{"formula": "alpha-trisilicon tetranitride", "sg": "P31c, No. 159", "case": "B substitutional on Si (B_Si), 6c Wyckoff site, 4 N neighbors, mean distance 1.73 Å", "xc": "DFT-r2SCAN", "remark": "the spin is unsure; this charge state isn't settled", "on-site magnetic moment of B in the +1 charge state, integrated over the PAW sphere [μB]": -0.03}